First-principles data

We ran r2SCAN+rVV10 on SiMe4 adsorbed on fluorinated rutile TiO2(110), with 5.2 terminal F and 5.2 bridging F per nm² (undissociated, 0.87 molecules/nm²) (remark: the surface is metastable, as it has a lower form) and found that its shortest nonbonded distance from adsorbate H to surface Ti is 3.51 Å. We ran r2SCAN on rescaled PBEsol geometries on decohesion at a (100) layer of interstitial hydrogen atoms in iron (space group No. 229) (H coverage 3.22 atoms nm⁻² or 1 per 4 primitive 1×1 cells, no net cell charge, cleavage through a 1.39 Å interlayer gap) (remark: not checked against measurements) and found that its relaxed work of separation (both faces together) is 4.63 J/m².